orthorhombic Sc$_2$SiSe (space group Cmcm); r²SCAN; modulus of elasticity in shear: 63 GPa; Young's modulus: 153 GPa
monoclinic Ag$_2$SiF$_6$ (silver hexafluorosilicate) (space group C2/m); G0W0 with spin-orbit coupling; theoretical band gap: 6.0 eV
hexagonal calcium nickel boride (CaNi$_4$B) (space group P6/mmm); GGA-PBEsol; density: 6.57 g/cm3; formation energy with respect to competing phases: -7 meV atom⁻¹; DOS at the Fermi level: 0.50 per eV per atom
monoclinic SnHPO$_3$ (tin(II) phosphite) (space group Cc); HSE; theoretical band gap: 4.6 eV
tetragonal Pd$_6$CuGa$_2$ intermetallic (space group P4$_2$/mnm), (001) slab; r²SCAN; work function Φ: 4.8 eV
rhombohedral Fe$_2$Co$_2$Al intermetallic (space group R$\bar{3}$m); r²SCAN; lowest antisite pair formation energy: 0.35 eV
orthorhombic Sc$_2$Au intermetallic (space group Pnma), (001) slab; GGA-PBEsol; work function Φ: 3.1 eV
orthorhombic calcium zinc zirconium oxide (Ca$_{23}$ZnZr$_4$O$_{32}$) (space group Amm2); r²SCAN0; volume: 14 Å^3/atom
orthorhombic thorium osmium boride (ThOsB$_4$) (space group Cmmm), (131) slab; r²SCAN+rVV10; work function Φ: 3.9 eV
orthorhombic Mn$_2$Co$_3$Al intermetallic (space group Cmmm); r²SCAN (remark: 42% if the elements aren't told apart); Wulff area fraction of the main facet family: 18 %
orthorhombic BaPtZn intermetallic (space group Pnma); r²SCAN; theoretical band gap: 0.0 eV
TiV2Mo (space group Immm), (100) surface; r²SCAN+rVV10; surface energy γ: 2.8 J m⁻²
cesium silver antimony chloride double perovskite; HSE; theoretical minimum direct energy gap: 3.26 eV; theoretical electronic band gap E$_g$ with SOC included: 2.10 eV
monoclinic magnesium cadmium selenide (Mg$_2$CdSe$_3$) (space group Cc); r²SCAN+rVV10; B$_0$: 52 GPa
cubic CuBC$_4$N$_4$ (copper(I) tetracyanoborate) (space group F$\bar{4}$3m); r²SCAN; magnetic moment per atom: 0.0 μB/atom
hexagonal calcium bismuth antimonide (Ca$_3$Bi$_2$Sb) (space group P6$_3$/mcm); r²SCAN+rVV10; B$_0$: 39 GPa
Sr2CdP2 (space group Cmc21); DD-r²SCANH with spin-orbit coupling; minimum direct energy gap less the fundamental gap with the dielectric-dependent hybrid DD-r²SCANH: 0.00 eV
monoclinic Fe$_3$Ir$_8$ intermetallic (space group C2/m), (112) slab; r²SCAN; surface energy γ: 2.5 J m⁻²
orthorhombic V$_5$Co intermetallic (space group Cmmm); r²SCAN; density: 6.83 g/cm3; formation energy with respect to competing phases: 22 meV atom⁻¹; cohesive energy (E$_{coh}$): 4.77 eV per atom; DOS at the Fermi level: 0.90 per eV per atom
monoclinic ScTaO$_4$ (scandium tantalate) (space group C2/m); r²SCAN; density: 5.87 g/cm3; formation energy with respect to competing phases: 30 meV atom⁻¹; cohesive energy (E$_{coh}$): 7.32 eV per atom
rhombohedral scandium indium selenide (ScInSe$_2$) (space group R$\bar{3}$m), (10$\bar{1}$4) slab, slab: large; the study of adsorption in HSE06+D4 (starting from r²SCAN+rVV10's structures); HSE06-D4 E$_{ad}$ of H: 1.27 eV
triclinic nickel vanadium oxide (NiV$_9$O$_{15}$) (space group P$\bar{1}$); r²SCAN (remark: the magnetic order is undecided); site magnetic moment (max.): 1.50 μ_B; magnetization: 0.71 T; unsigned degree of spin polarisation at E$_F$: 100 %; energy of the lowest non-ferromagnetic order relative to the ferromagnetic state: -23 meV per magnetic atom
tetragonal Sr$_2$IrO$_4$ (distrontium iridium tetroxide) (space group I4/mmm), (001) slab; r²SCAN; H adsorption energy (r2SCAN): -0.31 eV; energy of adsorption of CH$_3$ (r²SCAN meta-GGA): 1.03 eV; ΔE(H*) − ΔE(CH$_3$*) computed with r2SCAN: -1.34 eV
orthorhombic Ti$_6$MoRh$_5$ intermetallic (space group Cmmm); r²SCAN; volume: 15 Å^3/atom
zircon-type tantalum borate, (101) slab; r²SCAN; ionization energy: 7.5 eV
rhombohedral gadolinium lutetium bismuth oxide (Gd$_{15}$LuBi$_{16}$O$_{48}$) (space group R3); r²SCAN; density: 8.72 g/cm3; formation energy with respect to competing phases: 83 meV atom⁻¹; cohesive energy (E$_{coh}$): 5.42 eV per atom
hexagonal Zr$_5$Si$_3$N (space group P6$_3$/mcm), (10$\bar{1}$0) slab; r²SCAN; work function Φ: 4.3 eV
monoclinic yttrium nitride (Y$_3$N$_2$) (space group C2/m); r²SCAN+rVV10; magnetic moment per atom: 0.0 μB/atom
Co4ZnGa11 (space group P2/m); RPBE; H adsorption energy (RPBE): -0.28 eV
Be7Sn8BiAs16 (space group I-4); r²SCAN; density: 5.35 g/cm3; formation energy with respect to competing phases: 77 meV atom⁻¹; cohesive energy (E$_{coh}$): 3.30 eV per atom; DOS at the Fermi level: 0.21 per eV per atom
NbIr31 (space group Pm-3m), no spin; r²SCAN; volume: 14 Å^3/atom
tetragonal In$_2$GeSe (space group I4$_1$/amd); r²SCAN+rVV10; modulus of elasticity in shear: 28 GPa; Young's modulus: 72 GPa